* Ag3Au2 (I4/mmm): EAM (force field) average volume per atom 16.8 Å^3/atom
* silicon dioxide (SiO2) (P212121), +2% biaxial strain in the (010) plane: BEEF-vdW hole effective mass (harmonic mean over directions) 1.820 m₀